At the r²SCAN+rVV10 level, Sr5CaSe6 [C2/m] shows a bulk modulus B of 48 GPa.

At the DFT-r2SCAN level, La2Ir3ZnGa4 [P-4m2] shows a bulk modulus B of 125 GPa.

According to DFT-r2SCAN, Sr2Ir4AlSi3 [P-4m2] has a bulk modulus B of 146 GPa.

At the DFT-r2SCAN level, Mg2AgZnGa [P2_1/m] shows a bulk modulus B of 65 GPa.

At the DFT-r2SCAN level, HfZrN2 [P6_3/mmc] shows a bulk modulus B of 263 GPa.

At the r²SCAN+rVV10 level, Y4SnTe4 [C2/m] shows a bulk modulus B of 42 GPa.

At the DFT-r2SCAN level, VNi3Rh [Cm] shows a bulk modulus B of 233 GPa.

According to DFT-r2SCAN, Y2Pt4CuAl3 [P-4m2] has a bulk modulus B of 141 GPa.

According to r²SCAN+rVV10, Mo2Se3S [P3m1] has a bulk modulus B of 52 GPa.

At the DFT-r2SCAN level, Ta2AlB6 [P6/mmm] shows a bulk modulus B of 275 GPa.

According to DFT-r2SCAN, Ag2CdSiS4 [I-42m] has a bulk modulus B of 64 GPa.

At the r²SCAN+rVV10 level, BaLaAuSe2S [Cmcm] shows a bulk modulus B of 53 GPa.

According to DFT-r2SCAN, Hf2Ni [I4/mcm] has a bulk modulus B of 139 GPa.

According to DFT-r2SCAN, CuAu-ordered GaAlAs2 [P-4m2] has a bulk modulus B of 74 GPa.

According to DFT-r2SCAN, Sr2ZnPdO5 [Cmc2_1] has a bulk modulus B of 84 GPa.

At the DFT-r2SCAN level, Cr5GeB2 [I4/mcm] shows a bulk modulus B of 154 GPa.

At the r²SCAN+U level, BaCuNiF7 [C2] shows a bulk modulus B of 70 GPa.

According to DFT-r2SCAN, LaAl2C2 [P-3m1] has a bulk modulus B of 142 GPa.

According to r²SCAN+rVV10, La3GaBr3 [Pm-3m] has a bulk modulus B of 49 GPa.

According to r²SCAN+rVV10, C4H9Br2NO2Pb2 [P-1] has a bulk modulus B of 17 GPa.

According to r²SCAN+rVV10, HfTiSe4 [P2/m] has a bulk modulus B of 36 GPa.

At the r²SCAN+rVV10 level, Cs2PoBr6 [Fm-3m] shows a bulk modulus B of 15 GPa.

At the DFT-r2SCAN level, Sc6ZrIn [P4/mmm] shows a bulk modulus B of 64 GPa.

According to DFT-r2SCAN, ScMo2B2 [P4/mbm] has a bulk modulus B of 229 GPa.